Simulation summary

crystal  space group  method  θD^el [K]
RhCoPtAl3  Immm  PET-OMat-S (machine-learned potential)  388.5
Al3PAs2  Cm  PET-OMAD-S (machine-learned potential)  399.3
beta-Sn3N4  -  GGA-PBEsol  298.7
Y3In2N5  Immm  MACE-MPA-0 (machine-learned potential)  510.4
CsRbSnCl6  F-43m  GGA-PBE  127.8
Na2HF  P4/mmm  PET-MAD-S 1.6 (machine-learned potential)  508.7
NaLiGa2Te4  I-4  PET-MAD-S 1.6 (machine-learned potential)  160.9
ZnCdO2  P-4m2  WC  249.7
HfSiN2O  Cm  MACE-MPA-0 (machine-learned potential)  432.4
Si3GeN4O2  P1  SevenNet-0 (machine-learned potential)  698.8
Nb6PbSi  Pm-3  PET-OMat-S (machine-learned potential)  313.3
AlInP2  P-4m2  CHGNet 0.3.0 (machine-learned potential)  178.4